Simulation summary

compound & case & functional & remark & result \\
\hline
amorphous Ga-Zn oxide (Ga:Zn = 1:1) & Ga atom (with a share of the trapped electrons; neighbours O at 1.91, 1.92 and 1.99 Å; nearest metal Zn at 2.53 Å; 1.58 Å from the defect) at an O vacancy with one H 2.5 Å away (charge -1; as H on metal; the missing O was bonded to 1 Ga and 2 Zn; the metals nearest to the vacant site are Ga at 1.6 Å, Zn at 1.7 Å, Zn at 2.2 Å, Ga at 2.9 Å and Ga at 3.3 Å) & HSE06 ΔSCF on r2SCAN geometries & not checked against measurements; a learned potential made the glass; metals trap two of the electrons; without the cell's charged background, about 0.2 eV higher per unit of positive charge & core-level Ga 2p binding-energy shift (relative to its element's mean in the defect-free film) -0.42 eV \\
low-cristobalite SiO2(101) (single-silanol coverage: 4.9 nm⁻²) & band of the O-H stretch of hydrogen-bonded OH bonded to La and Si (the higher in wavenumber of 2 such; one mode per cell) at the reacting site before the step La-O-H* + Hf(NMe2)4 → La-O-Hf(NMe2)3* + HNMe2 (earlier: LaCp3 binds at O-H and loses Cp as CpH, then H2O replaces the grafted group's Cp with OH, releasing CpH (twice)), 1.6 nm² cell & r2SCAN+rVV10 & other bonds also changed, which the equation doesn't show & mean length of the stretching bonds 0.988 Å; Cartesian force constant between the bond's two atoms (along the bond) 37.7 eV/Å²; hydrogen-bond length from H to O 1.81 Å \\
rearranged form of fluorinated β-Ga2O3(010), with terminal F and bridging F & recoil ejection of O from the surface, kick 50° from the outward normal at a random open azimuth to the O atom, which has 3 O-Ga bonds to the surface and lies 1.75 Å below the highest atom, 1.37 nm² cell at 0 K, one trajectory after a recoil of 12.45 eV & r2SCAN molecular dynamics & - & gain in potential energy (at 82.7 fs) 9.61 eV \\
In2O3 (Ia-3) with P on 6.25% of the In sites (1.9×10²¹ cm⁻³) & periodic array of neutral dopants, site beside 6 O, at the undoped r2SCAN lattice, site symmetry 2, no spin-orbit coupling & HSE06 on r2SCAN geometries & not checked against measurements; the host is distorted throughout the cell; its carriers just fill a band of the ordered array, and might be free in a random alloy & shift on doping of the lowest level into which the valence band edge splits -0.410 eV; spectral weight of the lowest level into which the valence band edge splits 23 %; shift on doping of the second-lowest level into which the valence band edge splits -0.186 eV; spectral weight of the second-lowest level into which the valence band edge splits 9 %; shift on doping of the third-lowest level into which the valence band edge splits -0.058 eV; spectral weight of the third-lowest level into which the valence band edge splits 18 % \\
bare monoclinic HfO2(001) & F atom (bonded to 2 Hf of the surface) of reacted F2 (split into 2 × F (on Hf)), coverage 0.95 per nm² & r2SCAN ΔSCF on r2SCAN+rVV10 geometries & not checked against measurements; the surface is metastable, as it has a lower form; other products may be lower & core-level F 1s binding-energy shift (relative to F bonded to F in gaseous F2) -5.67 eV; initial-state part of the F 1s shift (relative to F bonded to F in gaseous F2) -2.77 eV; final-state (screening) part of the F 1s shift (relative to F bonded to F in gaseous F2) -2.90 eV \\
amorphous InGaZnO4 surface with 6.9 OH groups per nm² & band of the rock of CH3 bonded to C (mixed with the twist of CH2 bonded to C and Zn; the higher in wavenumber of 2 such; one mode per cell) at the reacting site after the step O-H* + ZnEt2 → O-ZnEt* + C2H6, 1.2 nm² cell & DFT (PBEsol) & not checked against measurements; one small patch, and a learned potential made the glass; the product may have lower forms; rough, from few k-points & infrared intensity (per cell, summed over both in-plane directions) 2.9 km/mol \\
sapphire (Al2O3) & complex formed by a N-for-O substitution and a Zr-for-Al substitution (N_O–Zr_Al), charge -1, spin 1/2, about C1 symmetry, nucleus: O with 3 Al at 1.81 to 2.04 Å and 1 Zr at 2.22 Å, 2.22 Å from the atom with the most spin & PBEsol on HSE06 geometries & the sign means little, as η is near 1 & quadrupole coupling eQVzz/h of ¹⁷O 2.36 MHz \\
a-InGaZnO (In:Ga:Zn = 3:1:1) & O atom (bonded to 1 In, 1 Ga and 2 Zn; 2.59 Å from the defect) at interstitial H (charge +1; as a hydroxyl; nearest metals Zn at 2.2 Å, In at 2.4 Å, In at 2.6 Å, Ga at 2.6 Å and In at 2.9 Å) & DFT (r2SCAN) & not checked against measurements; a learned potential made the glass; without the cell's charged background, about 0.2 eV higher per unit of positive charge; with the core hole its sign may differ & initial-state O 1s binding-energy shift (relative to its element's mean in the defect-free film) 0.31 eV; initial-state O 1s binding-energy shift (relative to the same atom without the defect) 0.25 eV \\
Si & Se-vacancy complex (Se_Si–V_Si), in its lowest form at each charge & DFT (r2SCAN) & - & lowest principal value of the elastic dipole (positive if it expands the crystal) (charge -1, Fermi level at the valence band top) -15.7 eV; middle principal value of the elastic dipole (positive if it expands the crystal) (charge -1, Fermi level at the valence band top) -5.2 eV; highest principal value of the elastic dipole (positive if it expands the crystal) (charge -1, Fermi level at the valence band top) -3.9 eV \\
Si3H8(a) → SiH3SiH2SiH2(a) + H(a) on Si-terminated t-MoSi2(112) predosed to a coverage of 5.6 I atoms/nm² & 1.24 nm² cell & harmonic transition-state theory on rev-vdW-DF2 & this method missed its lab check on clean surfaces' barriers; the barrier may be far too high, as the path may not begin at the reactant's lowest pose; the surface itself rearranges; the layer rearranges into a higher form than its reference, and a lower one may exist; the search may have missed a lower arrangement of the layer & log10 of the reaction probability per collision from the gas (300 °C, if the layer doesn't block it) -11.2 \\
a shorted capacitor of polar (Pca21) ZrO2 (111) between Ru(0001) electrodes & 6 cation planes thick, hcp Ru strained to fit the film, abrupt single-domain model, polarization counted from cubic fluorite, with 1/2 O removed for each outermost cation at its top interface & PBEsol on r2SCAN+rVV10 geometries & not checked against measurements; such voltages were far off in lab checks, mostly with the wrong sign & built-in voltage (top electron barrier minus bottom, at zero displacement field) -0.22 V \\
elementary step HCOOH(ad) → COOH(ad) + H(ad) on acac-modified Rh(111) (ligand density 1.9 nm⁻²) & 1.57 nm² cell, acac: acetylacetonate & RPBE//rev-vdW-DF2 & any barrier to entering the layer is left out & energy of the transition state relative to the gas-phase reactant 0.78 eV \\